With r2SCAN+D3(BJ), we obtain for C₈H₆N₂O₂Se₄ in P1̄ (+1.6% biaxial strain in (100), no Poisson relaxation) a calculated direct gap E_g,dir of 0.947 eV.

With HSE06, we obtain for orthorhombic tridymite (SiO₂) in C222₁ (ε_[100] = +2%, uniaxial) (remark: doubtful) a directionally averaged hole effective mass (harmonic mean) of 2.141 m₀.

Calculations on SrCa₃Po₄ in Pm3̄m (+0.5% (110) biaxial strain) with HSE06 yield a calculated direct gap E_g,dir of 2.152 eV, a median energy of optical transitions of 5.152 eV, a strain energy of 1.426 meV/atom and an avg. in-plane stress (+ = tension) of 0.312 GPa.

With r²SCAN, we obtain for beta-SnS in Cmcm (+1% (010) biaxial strain) a longest Sn bond length in the first coordination shell of 2.933 Å and a strain perpendicular to the (010) plane of -0.470 %.

With MACE-MPA-0 (machine-learned potential), we obtain for FePd₆Ir in P4/mmm an atomic volume of 14.9 A^3/atom.

Calculations on CrPt₄RhP in P4/mmm with GGA-PBEsol yield an atomic volume of 14.5 A^3/atom.

Calculations on ZrCo5Al2 in R-3m with GGA-PBEsol (remark: doubtful) yield a net spin moment of 0.60 μB/atom.

With revPBE0, we obtain for MnPdPtO₆ in P3̄1m (remark: not the ground state) a calculated energy band gap of 3.02 eV.

Calculations on Cu₂ZnVS₄ in I4̄ with PBEsol+DMFT yield a maximum PM-phase persistent d-shell moment of 1.273 μ_B, a largest equal-time local magnetic moment of any d shell of 2.080 μ_B and a quasiparticle mass renormalization of 2.397.

With WC, we obtain for VCrPt6 in P4/mmm a DOS near E_F (about ±0.2 eV) of 0.971 states/eV per atom, a spin polarization around the Fermi energy of 51.90 % and a maximum site-projected spin moment of 3.218 μ_B.

Calculations on PbTe in P6₃/mmc (ε_[0001] = +2%, uniaxial) with HSE06 yield a calculated direct gap E_g,dir of 0.629 eV, a median energy of optical transitions of 2.953 eV, a strain energy of 2.239 meV/atom and an axial stress under uniaxial loading (tensile positive) of 1.043 GPa. When unstrained PbTe (rocksalt, Fm-3m) is measured, the smallest direct gap is 0.32 eV (300 K).

Calculations on Cs₃NaNb₄O₁₂ in Im3̄m with GGA-PBEsol yield a ν_VRH of 0.243, a polycrystalline longitudinal elastic wave velocity v_l of 7.402 km s⁻¹, a polycrystalline shear wave velocity of 4.311 km s⁻¹ and a Debye temperature (elastic) of 599.5 K.

With GGA-PBEsol, we obtain for Fe₃Co₂Ni₇ in C2 (+2% (001) biaxial strain) an atomic volume of 10.9 A^3/atom.

With PET-MAD-S 1.6 (machine-learned potential), we obtain for NaLi₃Au₄Br₈ in R3̄m an atomic volume of 27.9 A^3/atom.

Calculations on Ca₂PdAu₃Cd₂ in P3m1 with HSE06 yield a DOS near E_F (about ±0.2 eV) of 0.389 states/eV per atom.

With r2SCAN+rVV10, we obtain for YNi₇Al₄ in Pm an atomic volume of 12.9 A^3/atom.

With PBEsol+D3, we obtain for Cd₂Sn₂SiO₈ in C2/m (P = 10 GPa) (remark: doubtful: the cells may differ in a second way, such as a distortion that only some of them made, so their differences needn't come from the stated change) a calculated energy band gap of 0.99 eV.

With PET-OMat-S (machine-learned potential), we obtain for GeSn₄S₂Te₃ in I4/mmm an E_f of -0.24 eV per atom.

With GGA-PBEsol, we obtain for Na₂CuSbS₄ in Amm2 (+3% biaxial strain in (001), no Poisson relaxation) an avg. in-plane stress (+ = tension) of 2.081 GPa.

Calculations on Sb₄SSe₅ in C2/m with EV93 yield a DOS near E_F (about ±0.2 eV) of 0.108 states/eV per atom.

With r²SCAN, we obtain for Al4NP2Sb in Amm2 (Pm order with 62% unlike pairs) an atomic volume of 19.4 A^3/atom.

With r²SCAN, we obtain for BeZn₃S₄ in P4̄3m an atomic volume of 18.2 A^3/atom.

Calculations on C₄H₄N₈O₂ in P2₁/c (ε_[001] = -2.4%, uniaxial) with r²SCAN yield a directionally averaged hole effective mass (harmonic mean) of 3.214 m₀.

Calculations on W₄Ta₃ReSn₄ in Amm2 with r²SCAN yield a DOS near E_F (about ±0.4 eV) of 0.499 states/eV per atom.